Computed values

formula & theory & remark & result \\
\hline
largely disordered Zn₃Ti/a-HfSiO₄ stack, with 2 O/nm² at the interface & r2SCAN & a learned potential made the glass & work function of the separated electrode 4.201 eV; rigid work of separation 1.644 J m-2 \\
crystalline TaWC₂/a-HfO₂ stack, with 4.5 O/nm² at the interface & r2SCAN & a learned potential made the glass & work function of the separated electrode 5.284 eV \\
largely disordered Zn₃Pt/a-ZrO₂ stack, with 2 O/nm² at the interface & r2SCAN & a learned potential made the glass & work function of the separated electrode 5.029 eV; rigid work of separation 2.324 J m-2 \\
crystalline Hf₃NbC₄/a-HfO₂ stack & r2SCAN & a learned potential made the glass & work function of the separated electrode 3.452 eV; rigid work of separation 1.837 J m-2 \\